We ran r2SCAN+rVV10 on the reaction Hf-O + HCl → Hf-Cl + H-O of one molecule with one Hf-O bond in amorphous Hf2Si2O5N2 (at one 2.33 Å bond picked as typical, with the attacked Hf bonded to 5 O and 3 N, and the leaving O to 1 Si and 2 Hf at angles of 92° and 100° to the bond, before the molecule comes) (remark: a learned potential made the glass) and found that its Bader charge on the attacked Hf atom is 2.54 e and its AIM charge on the departing oxygen atom is -1.48 e.